According to DFT (r2SCAN), Co2Pd3Ni3 (Pmmm) (remark: without LO-TO splitting) has a highest phonon wavenumber at q = 0 (without LO–TO splitting) of 254 cm-1.

According to PBEsol+DMFT, Mo3Pt3Co2 (Pmm2) (+3% shear deformation between [001] and [100]) has a calculated bandgap energy of 0.00 eV.